At the MACE-MPA-0 (machine-learned potential) level, Cd<sub>2</sub>OTe<sub>3</sub>Zn<sub>2</sub> (C2) shows a lowest optical phonon frequency at Γ (imaginary shown as negative) of 48.09 cm⁻¹.
According to DFT (PBEsol), CaNa<sub>2</sub>O<sub>2</sub> (P-3m1) has a single-crystal elastic constant C33 of 79.53 GPa, a single-crystal elastic constant C44 of 51.47 GPa, a ν<sub>H</sub> of 0.238, a longitudinal sound velocity v<sub>l</sub> (polycrystalline) of 6.511 km s⁻¹, a v<sub>t</sub> (polycrystal) of 3.816 km s⁻¹ and a θ<sub>D</sub> from the mean sound velocity of 527.0 K.
At the r2SCAN+D3(BJ) level, GaIn<sub>2</sub>N<sub>6</sub>Sc<sub>3</sub> (P3m1) shows a hole effective mass (harmonic mean over directions) of 0.696 m0.
At the Stillinger-Weber (force field) level, Cd<sub>6</sub>S<sub>3</sub>SeTe<sub>2</sub> (C2) (+2.4% shear deformation between [100] and [010]) shows a strain-induced change in total energy of 1.746 meV atom⁻¹ and a shear stress of 0.833 GPa.